1. SnGeSiN4 [Imma]: DFT (PBEsol) polycrystalline longitudinal elastic wave velocity v$_{l}$ 8.461 km s⁻¹, polycrystalline transverse sound velocity 5.080 km s⁻¹, Debye temperature Θ$_{D}$ from the average sound velocity 765.9 K
2. SnPt2S2Te3Se [Cm]: HSE06+D3(BJ) (remark: doubtful: it relaxed to a cell whose proportions differ from the given one's by over 8%) volume 22.1 Å³ per atom